{"formula": "rhombohedral Ba3Mg3AsP2H3", "sg": "R3", "xc": "MACE-MPA-0 (machine-learned potential)", "lowest zone-centre optic mode frequency (negative when imaginary) [cm⁻¹]": 63.37}
{"formula": "Sc2NiAl", "sg": "P4/mmm", "xc": "r2SCAN", "crystallographic density Dx [g/cm³]": 4.172, "average nearest-neighbor distance [angstrom]": 2.788, "cell parameter a [angstrom]": 3.241, "lattice parameter c [angstrom]": 6.654, "average nearest-neighbor distance at the 12-coordinate Al site [angstrom]": 3.033}
{"formula": "tetragonal strontium copper germanide (SrCuGe)", "sg": "I41md", "xc": "HSE06", "ΔHf [eV atom⁻¹]": -0.40}
{"formula": "trigonal magnesium lead mercury telluride (Mg2PbHgTe4)", "sg": "P3m1", "xc": "PBEsol", "calculated direct band gap [eV]": 0.845}
{"formula": "tetragonal magnesium iridium nickel carbide (MgIrNi2C)", "sg": "P4/mmm", "xc": "OFR2", "remark": "doubtful: it includes the strain energy of another functional's geometry", "ΔHf [eV atom⁻¹]": -0.15}
{"formula": "ScGaAl2N4", "sg": "Cmmm", "xc": "PET-OMAD-S (machine-learned potential)", "Voigt–Reuss–Hill shear modulus [GPa]": 159.6, "E_VRH [GPa]": 393.6, "Poisson's ratio (Voigt–Reuss–Hill average)": 0.233, "aggregate compressional wave velocity VP [km s⁻¹]": 9.593, "speed of sound (shear waves, polycrystal) [km s⁻¹]": 5.658, "elastic-constant Debye temperature TD [K]": 885.8}
{"formula": "tetragonal Ba2TlSbO6", "sg": "I4/m", "xc": "LDA", "remark": "without LO-TO splitting", "highest Γ-point phonon frequency [cm⁻¹]": 674}
{"formula": "tetragonal TaTiZnGa intermetallic", "sg": "I-4m2", "case": "fixed ZrTiZnGa cell", "xc": "r2SCAN", "basal-plane resistivity due to electron-phonon scattering at 300 K [micro-ohm cm]": 23.01, "phonon contribution to the c-axis resistivity at 300 K [micro-ohm cm]": 70.66, "dimensionless electron–phonon coupling λel-ph": 0.489, "300 K electron mean free path [nm]": 4.626}